DFT results

| compound | symmetry | theory | incompressibility [GPa] |
|---|---|---|---|
| SmMoO4F | P21/c | r2SCAN | 85 |
| Ni7Ge | Fm-3m | r2SCAN | 208 |
| Mg2HgF6 | P-31m | r2SCAN | 86 |
| Na2CdGeO4 | I-4 | r2SCAN | 71 |
| SrPtSn3 | I4mm | r2SCAN | 70 |
| Na2ZrTe3 | C2/m | r2SCAN | 29 |
| Ba2CuCr2F14 | C2/c | r²SCAN+U | 40 |
| SrCd2Sb2 | P-3m1 | r²SCAN+rVV10 | 45 |
| LuTaC2 | R-3m | PBEsol | 236 |
| Ti5MnSb2 | I4/mcm | r2SCAN | 113 |
| Ag2SiO3 | P2_12_12_1 | r2SCAN | 98 |
| CuFeO3 | Pnma | r²SCAN+U | 43 |